{"formula": "bare Mo(110)", "case": "reaction [C2H5O]* + Mo(NtBu)2(NMe2)2 → NMe2* + [C2H5O]Mo(NtBu)2(NMe2) (Mo(NtBu)2(NMe2)2 = bis(tert-butylimido)bis(dimethylamido)molybdenum) at a full inhibitor layer of ethanol (bound by EtOH → C2H5O* + ½ H2; 5.9 per nm²), 1.54 nm² cell", "xc": "optB88-vdW//r2SCAN+rVV10", "remark": "not checked against measurements", "reaction energy to the adsorbed products, relative to the separated reactants [eV]": 0.24}
{"formula": "clean Ru(0001)", "case": "reaction Mo(NtBu)2(NMe2)2 → Mo(NtBu)(NMe2)2* + NtBu* (Mo(NtBu)2(NMe2)2 = bis(tert-butylimido)bis(dimethylamido)molybdenum), surface cell area 1.57 nm²", "xc": "optB88-vdW//r2SCAN+rVV10", "remark": "not checked against measurements; other bonds change too", "reaction energy to the adsorbed products, relative to the separated reactants [eV]": -4.68}